DFT results

## interstitial hydrogen near the interface between amorphous SiO₂ and the underlying amorphous InGaZnO₄, 0.6 Å into the amorphous SiO2 from interface 2, bonded to 1 O at charge +1, bonded to 1 Si at charge -1
HISS results
remark: one site in one model; shallow levels aren't counted
lowest-formation-energy charge state across the whole amorphous InGaZnO₄ band gap: 1 e